monoclinic ZrO2 (P21/c), vanadium (V, which isn't a vacancy) on Zr's site, net spin 0 μB at charge +1 and 1 μB at charge 0 | DFT-HSE06 | mass-weighted structural difference ΔQ = (Σ m<sub>i</sub> ΔR_i²)^½ between charge states +1 and 0: 2.58 amu^½ Å | largest shift in atomic position between the relaxed +1 and 0 charge states: 0.33 Å
In dangling bond with two P and one O back bonds near the interface between Al<sub>2</sub>O<sub>3</sub> and In-terminated InP(001), 0.5 Å into the InP from interface 1, the upper cation-terminated (001) face of InP against Al2O3, total charge 0, reaction: In• + HCl → In-Cl + H | RPBE + transition-state theory with a kT/h prefactor (remark: one path at one site in one model; the released atom ends up bonded, not free; a higher saddle may be missing; not checked against measurements) | log10 of the forward rate constant (s⁻¹) from the ZPE-corrected barrier at 125 °C: 7.7 | log10 of the forward rate constant (s⁻¹) from the ZPE-corrected barrier at 400 °C: 10.1
reaction AlH3(N(CH3)3)* → AlH3* + N(CH3)3* on Al/Co-terminated CoAl(110) precovered with 6.6 Cl per nm², slab area 0.91 × 10⁻¹⁴ cm² per cell | harmonic transition-state theory on optB88-vdW//rev-vdW-DF2 (remark: the same calculation in rev-vdW-DF2 missed its lab check on clean surfaces' barriers; the layer rearranges into a higher form than its reference, and a lower one may exist; no saddle was found on the path; may be too fast, as any rise to the separated fragments isn't counted) | log10 of the forward rate constant in s⁻¹ at 200 °C: 5.8 | log10 of the forward rate constant in s⁻¹ at 300 °C: 7.6 | log10 of the forward rate constant in s⁻¹ at 400 °C: 8.9
amorphous SiO<sub>2</sub> slab bearing 4.1 OH per square nanometer of surface, band of the Si-O stretch of OH bonded to Si (3 modes per cell) at the reacting site before the step O-H* + O-Hf(OH)3* → (O)2Hf(OH)2* + H2O (earlier: HfCl4 binds at O-H and loses Cl as HCl, then H2O replaces the grafted group's Cl with OH, releasing HCl (three times)), computational cell 1.5 nm² in area | DFT-PBEsol (remark: not checked against measurements; one small patch, and a learned potential made the glass; rough, from few k-points) | total in-plane IR intensity per cell (both components added): 450 km/mol